DFT results

C on Si's site near the interface of nitrided SiO2 on the polar faces of 4H-SiC, 0.9 Å into the amorphous SiO2 from interface 2, the C face, (000-1), of 4H-SiC against nitrided SiO2, at a site bonded to 1 C + 3 O; r2SCAN (remark: one site in one model; shallow levels aren't counted; includes a wider rearrangement of the stack); stable charge state across the 4H-SiC band gap 0.00 e